ZrSi2 [Cmcm], unsupported nanowire of diameter 0.59 nm with its axis along [001], made, 6 atoms per repeat, as Zr2Si4 by RPBE on rescaled r²SCAN geometries (remark: this method missed its lab check on elements' work functions) → work function 4.04 eV
CoSi [P213], free-standing 0.62 nm thick (110) film, 12 atomic layers, both faces Si-terminated and cut 0.58 Å above the next Co/Si layer, with 3.7 H atoms/nm² adsorbed in an ordered layer on the top face by PBEsol on rescaled r²SCAN geometries (remark: this method missed its lab check on elements' work functions) → work function (mean of the top and bottom faces) 4.97 eV
Pd2Al3 [P-3m1], free-standing 0.63 nm diameter [0001] nanowire, 10 atoms per repeat, as Al6Pd4 by r²SCAN (remark: this method missed its lab check on elements' work functions; counted from a Fermi level inside its gap) → work function 4.41 eV
HfN [Fm-3m], free-standing 1.02 nm diameter [100] nanowire, 32 atoms per repeat, as Hf16N16 by PBEsol on rescaled r²SCAN geometries (remark: this method missed its lab check on elements' work functions) → work function 2.42 eV
Os2Al3 [I4/mmm], unsupported nanowire of diameter 0.63 nm with its axis along [100], made, 7 atoms per repeat, as Al4Os3 by r²SCAN (remark: this method missed its lab check on elements' work functions; magnetic here, unlike the bulk, perhaps spuriously) → work function 4.06 eV
an adlayer of CH3C on Ir(100), 1.19 nm² cell by rev-vdW-DF2 (remark: the surface itself rearranges; a forced packing, past saturation) → work function (13.4 per nm²) 2.89 eV, mean Bader charge per adsorbate (13.4 per nm²) -0.30 e
C54-TiSi2(001), restructured from the clean surface, after adsorbing 5.1 I per nm², 1.57 nm² cell by r²SCAN+rVV10 (remark: a rebuilt layer, which a real surface needn't reach) → work function 5.38 eV, change in work function from the unmodified surface 0.88 eV
TaSi2 [P6_222], freestanding 1.09-nm-thick (0001)-oriented thin film, 5 atomic layers by RPBE on rescaled r²SCAN geometries (remark: this method missed its lab check on elements' work functions) → work function 4.09 eV